Simulation summary

According to vdW-DF-cx, a Zr-for-Sc substitution (ZrSc) in ScSCl [Pmmn] (1 in 8) (remark: doubtful: it includes the strain energy of another functional's geometry) has a substitution energy of 1.4 eV.